crystal & system & theory & remark & Fermi level, counted upwards from the conduction band minimum, at which the ion takes two electrons and parts into a neutral O vacancy and a distant ion (charge +1) [eV] \\
\hline
substitutional chlorine impurity (Cl_O) in amorphous InGaZnO$_{4}$ prepared by melt quenching at 3 K/ps & site average & r2SCAN & a learned potential made the glass; not checked against measurements; some of the neutral vacancies are shallow in r2SCAN, and may ionise in a larger cell & 0.64 \\
a-InGaZnO (In:Ga:Zn = 2:1:1) with one O atom replaced by Cl & threefold O site in the pristine host, with Ga at 1.84 Å, Zn at 1.86 Å and In at 2.14 Å & HSE06 & a learned potential made the glass; not checked against measurements; one site in one model; includes a lasting rearrangement of the glass & 0.69 \\
chlorine substituting for oxygen in amorphous gallium zinc oxide with Ga:Zn = 5:1 & 3-fold O site, pre-defect bonds to Ga of 1.79/1.88/1.91 Å & HSE06 (relaxed in HSE06) & a learned potential made the glass; not checked against measurements; one site in one model & -0.86 \\